Simulation summary

compound, space group, case, theory, remark, computed E_gap [eV], experiment
ZnGeP2, P-42c, -, HSE06, -, 0.96, "ZnGeP2 (chalcopyrite, I-42d): band gap 2.2 eV (0 K, direct)"
KTaSe2, P63/mmc, start: r²SCAN, GW (G0W0 from r²SCAN), -, 1.05, -
CsHf2Zr2N5, P-3m1, -, r²SCAN+rVV10, -, 0.00, -
KYSe2, R-3m, -, HSE06, -, 2.77, -
Li4Zn2InSbS8, C2, -, r²SCAN+rVV10, -, 1.58, -
Hg2P2Se6, C2/m, -, HSE06, -, 1.73, -
In2GaAlP4, P-42c, -, DD-RSH-CAM with spin-orbit coupling, -, 2.30, "Al0.25Ga0.25In0.5P (alloy, F-43m): band gap 2.25 eV (disordered alloy, at direct-indirect crossover composition)"
BaBeSiO2F4, P21, -, HSE06, -, 7.68, -
MnFe3Al2, Cmmm, -, r²SCAN, -, 0.00, -
EuCdZn6Ni8(CN)32, I-4, -, HSE06, -, 2.20, -
Nd3AsSe3, P213, -, HSE06, 4f levels left out, 1.48, -
Ni2TiSb, Fm-3m, -, r²SCAN, -, 0.00, -
LuCuO3, Pnma, -, r²SCAN+U+rVV10, -, 0.54, -
Ba2Si5N8, Pmn21, -, HSE06, -, 4.13, "optical gap 4.0 eV (approximate, reflection spectra)"
BaH2S4, P21, start: r²SCAN, GW (G0W0 from r²SCAN), -, 3.28, -
Gd2B4O9, P-1, -, HSE06, -, 7.22, -
Ca7CuZn8O16, Pmn21, -, r²SCANh, -, 2.04, -
Sc2Te3, R-3, -, GW (G0W0 from r²SCAN), -, 1.36, -
Sr4Cd2As2Se3, P-3m1, -, G0W0 with spin-orbit coupling, -, 1.49, -
GeAs2O7, Pnn2, -, G0W0 with spin-orbit coupling, -, 5.78, -
Rh2SnTe, Pmn21, -, HSE06, -, 0.00, -
V16Mo16O87Se, R3m, -, HSE06, -, 0.98, -
Lu2TeS2, R-3m, -, HSE06, -, 2.38, -
Cs3Ga2AlTe6, I-4m2, -, HSE06, -, 1.37, -
LiRh3Cu4In8, Pm-3m, -, r²SCAN, -, 0.00, -
LiY7Cu16O32, P1, -, HSE06, -, 1.59, -
ThHf2N4, Pnma, -, r²SCAN, -, 0.60, -
Cs2Co3Sb3, P63/mcm, -, HSE06, -, 0.00, -
NaPb3SnV3O12, P-3, -, HSE06, -, 3.07, -
CaCdZnAs2, P3m1, -, G0W0 with spin-orbit coupling, -, 1.00, -
Li3Ti6B14, R-3m, -, r²SCAN, -, 0.00, -
CuZnAl2GeSi2BN8, Pc, -, HSE06, -, 3.76, -